Computed values

In-Ga-O in the amorphous phase (In:Ga at. ratio 1:1), O atom (neighbours Ga at 1.88 Å (which has 4 O), Ga at 1.95 Å (5 O), In at 2.09 Å (5 O)), quenched structure 5, no defects, broadening of 1 eV, energy axis shifted so the ZnO peak matches experiment by r²SCAN with half a core hole (remark: such values missed their lab check; a learned potential made the glass) -> O K-edge onset energy (σ = 0.25 Mb) 532.14 eV, intensity-weighted mean energy of the O K-edge absorption (528–548 eV) 539.11 eV, O K-edge XANES peak energy (peak 1 of 3) 534.5 eV, O K-edge absorption peak energy (2nd of 3 peaks) 538.4 eV, energy position of peak 3 of 3 in the O K-edge absorption spectrum 540.3 eV
low-density a-InGaZnO4 model with ρ = 4.75 g·cm⁻³, O atom (neighbours In at 2.08 Å (which has 4 O), In at 2.09 Å (5 O), In at 2.13 Å (3 O); 2.43 Å from the defect) at an O vacancy (charge 0; the missing O was bonded to 2 In and 1 Ga; nearest metals In at 1.5 Å, Ga at 1.7 Å, Zn at 2.5 Å, In at 2.7 Å and Ga at 3.0 Å), convolved with a 1 eV broadening function, energies calibrated on the observed peak of ZnO by r²SCAN with a full core hole (remark: such values missed their lab check; a learned potential made the glass; includes a lasting rearrangement of the glass) -> O K-edge onset energy (σ = 0.25 Mb) 531.40 eV, intensity-weighted mean energy of the O K-edge absorption (528–548 eV) 538.19 eV, O K-edge XANES peak energy (peak 1 of 3) 532.8 eV, O K-edge absorption peak energy (2nd of 3 peaks) 539.0 eV, energy position of peak 3 of 3 in the O K-edge absorption spectrum 545.0 eV
In-Zn-O in the amorphous phase (In:Zn at. ratio 1:2), O atom (of a hydroxyl; neighbours Zn at 1.99 Å (which has 4 O), Zn at 2.00 Å (4 O), Zn at 2.15 Å (4 O); H at 0.987 Å; 0.99 Å from the defect) at interstitial H (charge +1; as a hydroxyl; nearest metals Zn at 2.3 Å, Zn at 2.5 Å, Zn at 2.5 Å, In at 2.6 Å and Zn at 2.7 Å), convolved with a 1 eV broadening function, energies calibrated on the observed peak of ZnO by r²SCAN with half a core hole (remark: such values missed their lab check; a learned potential made the glass) -> O K-edge onset energy (σ = 0.25 Mb) 533.67 eV, intensity-weighted mean energy of the O K-edge absorption (528–548 eV) 540.36 eV, O K-edge XANES peak energy (peak 1 of 3) 535.9 eV, O K-edge absorption peak energy (2nd of 3 peaks) 541.3 eV, energy position of peak 3 of 3 in the O K-edge absorption spectrum 545.5 eV
a-InGaZnO (In:Ga:Zn = 3:2:1), O atom (neighbours Ga at 1.87 Å (which has 4 O), Zn at 1.95 Å (4 O), In at 2.07 Å (4 O); 3.2 Å from the defect) at an O vacancy (charge +2; the missing O was bonded to 1 In and 2 Ga; nearest metals In at 1.9 Å, Ga at 2.2 Å, Ga at 2.7 Å, Ga at 3.4 Å and Ga at 3.5 Å), convolved with a 1 eV broadening function, energies calibrated on the observed peak of ZnO by r²SCAN with half a core hole (remark: such values missed their lab check; a learned potential made the glass; includes a lasting rearrangement of the glass) -> O K-edge onset energy (σ = 0.25 Mb) 532.30 eV, intensity-weighted mean energy of the O K-edge absorption (528–548 eV) 538.67 eV, O K-edge XANES peak energy (peak 1 of 3) 535.3 eV, O K-edge absorption peak energy (2nd of 3 peaks) 544.4 eV, energy position of peak 3 of 3 in the O K-edge absorption spectrum 547.3 eV
a-InGaZnO (In:Ga:Zn = 2:2:1), O atom (neighbours Ga at 1.84 Å (which has 4 O), Ga at 1.88 Å (4 O), In at 2.14 Å (6 O)), quenched structure 8, no defects, broadening of 1 eV, energy axis shifted so the ZnO peak matches experiment by r²SCAN with half a core hole (remark: such values missed their lab check; a learned potential made the glass) -> O K-edge onset energy (σ = 0.25 Mb) 532.11 eV, intensity-weighted mean energy of the O K-edge absorption (528–548 eV) 538.85 eV, O K-edge XANES peak energy (peak 1 of 2) 535.9 eV, O K-edge absorption peak energy (2nd of 2 peaks) 538.2 eV
a-InGaZnO (In:Ga:Zn = 2:1:2), O atom (neighbours Ga at 1.82 Å (which has 4 O), Zn at 2.01 Å (4 O), In at 2.28 Å (5 O), In at 2.46 Å (6 O); 3.28 Å from the defect) at an O vacancy (charge +2; the missing O was bonded to 3 In; nearest metals In at 2.3 Å, In at 2.4 Å, In at 2.5 Å, Zn at 3.2 Å and In at 3.4 Å), convolved with a 1 eV broadening function, energies calibrated on the observed peak of ZnO by r²SCAN with half a core hole (remark: such values missed their lab check; a learned potential made the glass; includes a lasting rearrangement of the glass) -> O K-edge onset energy (σ = 0.25 Mb) 532.02 eV, intensity-weighted mean energy of the O K-edge absorption (528–548 eV) 538.57 eV, O K-edge XANES peak energy (peak 1 of 2) 534.9 eV, O K-edge absorption peak energy (2nd of 2 peaks) 538.5 eV
In-Ga-O in the amorphous phase (In:Ga at. ratio 1:2), O atom (neighbours Ga at 1.80 Å (which has 4 O), Ga at 1.85 Å (4 O), In at 2.39 Å (6 O)), quenched structure 6, no defects, broadening of 1 eV, energy axis shifted so the ZnO peak matches experiment by r²SCAN with a full core hole (remark: such values missed their lab check; a learned potential made the glass) -> O K-edge onset energy (σ = 0.25 Mb) 532.28 eV, intensity-weighted mean energy of the O K-edge absorption (528–548 eV) 538.36 eV, O K-edge XANES peak energy (peak 1 of 3) 534.5 eV, O K-edge absorption peak energy (2nd of 3 peaks) 541.7 eV, energy position of peak 3 of 3 in the O K-edge absorption spectrum 545.3 eV
a-InGaZnO (In:Ga:Zn = 2:1:3), O atom (of a hydroxyl; neighbours In at 2.20 Å (which has 5 O), Zn at 2.26 Å (5 O), In at 2.40 Å (6 O); H at 1.005 Å; 1.0 Å from the defect) at interstitial H (charge +1; as a hydroxyl; nearest metals In at 2.5 Å, In at 2.6 Å, Ga at 2.6 Å, Zn at 2.7 Å and In at 2.7 Å), convolved with a 1 eV broadening function, energies calibrated on the observed peak of ZnO by r²SCAN with half a core hole (remark: such values missed their lab check; a learned potential made the glass) -> O K-edge onset energy (σ = 0.25 Mb) 532.76 eV, intensity-weighted mean energy of the O K-edge absorption (528–548 eV) 539.59 eV, O K-edge XANES peak energy (peak 1 of 2) 534.3 eV, O K-edge absorption peak energy (2nd of 2 peaks) 540.5 eV
Ga-Zn-O in the amorphous phase (Ga:Zn at. ratio 2:1), O atom (neighbours Zn at 1.83 Å (which has 3 O), Zn at 1.87 Å (4 O), Zn at 1.89 Å (4 O)), quenched structure 6, no defects, broadening of 1 eV, energy axis shifted so the ZnO peak matches experiment by r²SCAN with a full core hole (remark: such values missed their lab check; a learned potential made the glass) -> O K-edge onset energy (σ = 0.25 Mb) 531.92 eV, intensity-weighted mean energy of the O K-edge absorption (528–548 eV) 538.96 eV, O K-edge XANES peak energy (peak 1 of 3) 535.4 eV, O K-edge absorption peak energy (2nd of 3 peaks) 538.5 eV, energy position of peak 3 of 3 in the O K-edge absorption spectrum 545.8 eV
amorphous In-Ga-Zn oxide (In:Ga:Zn = 4:1:1), O atom (neighbours Ga at 1.81 Å (which has 4 O), Zn at 1.96 Å (4 O), In at 2.11 Å (6 O)), defect-free, quenched sample 7, rearranged to a lower form, 1 eV broadening, energy scale calibrated to ZnO's measured peak by r²SCAN with a full core hole (remark: such values missed their lab check; a learned potential made the glass) -> O K-edge onset energy (σ = 0.25 Mb) 532.17 eV, intensity-weighted mean energy of the O K-edge absorption (528–548 eV) 538.27 eV, O K-edge XANES peak energy (peak 1 of 2) 534.4 eV, O K-edge absorption peak energy (2nd of 2 peaks) 536.8 eV
Ga-Zn-O in the amorphous phase (Ga:Zn at. ratio 1:2), O atom (neighbours Ga at 1.83 Å (which has 4 O), Zn at 1.90 Å (4 O), Zn at 1.96 Å (5 O)), quenched structure 3, no defects, broadening of 1 eV, energy axis shifted so the ZnO peak matches experiment by r²SCAN with a full core hole (remark: such values missed their lab check; a learned potential made the glass) -> O K-edge onset energy (σ = 0.25 Mb) 532.09 eV, intensity-weighted mean energy of the O K-edge absorption (528–548 eV) 538.41 eV, O K-edge XANES peak energy (peak 1 of 3) 534.8 eV, O K-edge absorption peak energy (2nd of 3 peaks) 536.3 eV, energy position of peak 3 of 3 in the O K-edge absorption spectrum 542.4 eV
amorphous In-Ga-Zn oxide (In:Ga:Zn = 3:1:2), hydroxyl's O at interstitial H (charge +1) by LAK with a full core hole on r²SCAN geometries (remark: such values missed their lab check; a learned potential made the glass; some sites aren't minima in HSE06; some sites include a lasting rearrangement of the glass) -> arithmetic mean of the oxygen K-edge onsets of the 6 sites whose bonding environment is 3 In (defined at 0.25 Mb, 1 eV spectral broadening, energy axis calibrated with the measured ZnO peak) 533.18 eV, mean O K-edge centroid energy for 29 sites (528–548 eV window, 1 eV broadening, calibrated against the experimental ZnO peak) 539.31 eV, O K-edge absorption centroid (528–548 eV, 1 eV broadening, calibrated to the measured ZnO peak, minimum over 29 sites) 538.56 eV, centre of gravity of the oxygen K-edge X-ray absorption from 528 to 548 eV, with 1 eV broadening and the energy scale set by the measured ZnO peak, largest of 29 site values 540.23 eV, O K-edge centroid scatter (1σ, 29 sites) 0.32 eV, centre of gravity of the oxygen K-edge absorption spectrum over 528–548 eV, with 1 eV broadening and calibration to the measured peak of ZnO, averaged across the 3 sites with 2 In as bonded neighbours 539.22 eV